## Ge (Fd-3m) with Cd on 3.12% of the Ge sites (1.4×10²¹ cm⁻³), periodic array of neutral dopants, at the undoped r2SCAN lattice, site symmetry -43m
r2SCAN results
remark: not checked against measurements
average bond length around Cd: 2.554 Å
Cd displacement from the substitutional site: 0.00 Å
mean undoped-host bond length at the substitution site: 2.458 Å